First-principles data

When BaNb5O8 in P4/m ((001) plane strained biaxially by +1.5%) is calculated with HSE06, the calculated E_g is 0.0 eV. We ran MACE-MPA-0 (machine-learned potential) on HfSeH2 in R3m and found that its formation energy from the elements is -0.8 eV/atom.